r2SCAN meta-GGA run on Cu4AuSn (C2, No. 5) finished: heat of formation = 0.02 eV per atom
r²SCAN+rVV10 run on Ta2Mo5Co (Pmmm, No. 47) (remark: doubtful: it includes the strain energy of another functional's geometry) finished: heat of formation = -0.07 eV per atom
MACE-MPA-0 (machine-learned potential) run on ordered Sb0.5P3.5Al3 (R3m, No. 160) finished: heat of formation = -0.48 eV per atom
DFT (PBEsol) run on NbO2 (Fm-3m, No. 225) finished: heat of formation = -2.41 eV per atom [measured: NbO2 (I41/a): formation enthalpy -189.7 kcal/mol (298 K)]
DFT (PBEsol) run on ScIrPdB2 (I-4m2) finished: heat of formation = -0.61 eV per atom
rev-vdW-DF2 run on WTa2S2Te4 (P3m1, No. 156) finished: heat of formation = -0.39 eV per atom
TPSS run on VSn3S4Te4 (P3m1) (remark: doubtful: it includes the strain energy of another functional's geometry) finished: heat of formation = -0.26 eV per atom
RPA@r²SCAN run on LiIr2NaO6 (R3, No. 146) (remark: doubtful: it includes the strain energy of another functional's geometry) finished: heat of formation = -1.03 eV per atom
r2SCAN meta-GGA run on Fr2Ni2Br3Cl3 (R-3m, No. 166) finished: heat of formation = -1.31 eV per atom
DFT (PBEsol) run on Co5NiCu (I4mm, No. 107) finished: heat of formation = 0.06 eV per atom
PET-OMat-S (machine-learned potential) run on MoPd3Si5 (P3m1, No. 156) finished: heat of formation = -0.11 eV per atom
DFT (PBEsol) run on Sb2Ga2NAs3 (P3m1, No. 156) finished: heat of formation = 0.22 eV per atom